Simulation summary

## La2ScTe2S2 (I4/mmm)
r²SCAN+rVV10 results
interband contribution to ε2 at 3 eV: 9.3
interband contribution to ε2 at 5 eV: 10

## Ca5GeSe6 (No. 12)
r²SCAN+rVV10 results
atomic volume: 25.3 Å^3/atom